DFT results

SiO2(101) surface (α-cristobalite) bearing 4.9 OH/nm² as single silanols, reaction O-H* + B2H6 → O-B2H5* + H2 (first ligand exchange), 1.63 nm² slab cell
functional: ωB97M-V//r2SCAN+rVV10 with a CCSD(T) cluster correction
remark: r2SCAN+rVV10 missed its lab check on barriers; a lower path may exist; other bonds change too
activation energy with respect to the adsorbed reactant: 1.08 eV
E_TS relative to separated reactants: 0.77 eV
activation energy of the reverse reaction starting from the adsorbed products: 0.76 eV
energetic span δE, max(E_j − E_i) with state j after state i, desorption included: 1.08 eV

Si(111) with every top Si atom bearing a single H, etch step (*Si)3SiH + HF(g) + H2O(g) → (*Si)2SiHF + *SiH + H2O(g) (HF breaking the Si-Si back bond, with H2O as the proton's relay), lateral cell area of 1.15 nm²
functional: rev-vdW-DF2//r2SCAN+rVV10
remark: r2SCAN+rVV10 missed its lab check on barriers
reaction barrier with respect to the adsorbed reactant: 1.96 eV
transition state energy with respect to the separated reactants: 1.34 eV
E_a,rev (from the adsorbed products): 1.77 eV

non-crystalline Si3N4 with 4.3 surface NH2 and 4.3 surface NH per square nanometer, reaction MoOF4 → MoOF3* + F*, lateral cell area: 1.16 nm²
functional: r2SCAN+rVV10
remark: this method missed its lab check on barriers; an electron probably moves on adsorption; its edge-sharing tetrahedra may be unusually reactive; one patch of a glass that a learned potential made; the slab has a lower form
energy barrier with respect to the adsorbed state: 1.08 eV

bare amorphous HfO2, etch step *OH + *OH → *O + H2O(g) (H2O forming from OH and a neighbouring OH; once the site has reacted with 2 HF), 1.19 nm² cell
functional: RPBE//r2SCAN+rVV10
remark: not checked against measurements; one patch of a glass that a learned potential made; the initial surface may have a lower form
E_a: 1.58 eV
E_a,rev (from the adsorbed products): 0.74 eV

(2×1) phase of H-capped Si(001), reaction GeH3SiH3(g) + H* → GeH3* + SiH4(g) (exchange with a surface group; the molecule's Ge atom gives one of its own H atoms to the leaving group, and takes the surface's) at a surface Ge atom next to Ge, periodic cell with a 2.36 nm² cross section
functional: HSE06-D3(BJ)//r2SCAN+rVV10 with a ωB97M-V cluster correction
remark: not checked against measurements
ΔE‡ relative to the adsorbed reactants: 1.74 eV
TS energy relative to isolated reactants: 1.24 eV
E_a,rev (from adsorbed products): 1.95 eV
overall barrier height including desorption, max(E_j − E_i) over all states i and later states j: 1.74 eV

amorphous MoO3 with 4.1 OH per nm² (a model of molybdenum's native oxide), carrying the product of Mo(CO)6 → Mo(CO)5* + CO, reaction Mo(CO)5* + H2 → Mo(CO)4(H2)* + CO, lateral cell area: 1.46 nm²
functional: HSE06-D3(BJ)//r2SCAN+rVV10
remark: not checked against measurements; from a constrained structure, not a true saddle; one patch of a glass that a learned potential made; the precursor's own reaction is doubtful
energy barrier with respect to the adsorbed state: 1.35 eV
E_TS relative to the separated reactants: 1.17 eV

α-Al2O3 (0001), clean surface, etch step *Al + *OH + HF(g) → *Al-F + H2O(g) (HF turning OH into H2O; once the site has reacted with 1 HF), lateral cell area of 1.37 nm²
functional: RPBE//r2SCAN+rVV10
remark: not checked against measurements; a barrierless path may exist; a higher saddle may lie on the way; a lower path may exist; a surface atom is also pulled from its site; the saddle covers only a later part of the step
reaction barrier with respect to the adsorbed reactant: 1.40 eV
transition state energy with respect to the separated reactants: 1.02 eV

H/Ge(111), reaction SiH4(g) + H* → SiH3* + H2(g) (exchange with a surface group; the molecule's Si atom gives one of its own H atoms to the leaving group, and takes the surface's) at a surface Ge atom, 1.25 nm² slab cell
functional: HSE06-D3(BJ)//r2SCAN+rVV10
remark: not checked against measurements
activation energy with respect to the adsorbed reactant: 2.40 eV
E_TS relative to separated reactants: 2.18 eV
activation energy of the reverse reaction starting from the adsorbed products: 2.64 eV
energetic span δE, max(E_j − E_i) with state j after state i, desorption included: 2.40 eV